First-principles data

Formula  Symmetry  System  Method  Remark  Activation barrier for 3D migration neglecting zero-point vibrational energy [eV]  Migration energy for three-dimensional diffusion including zero-point energy [eV]
C1 Ti1  Fm-3m  migration of the F interstitial, at rest F takes a site of C and pushes that atom out  r²SCAN  not checked against measurements; a lower path may have been missed  4.69  4.70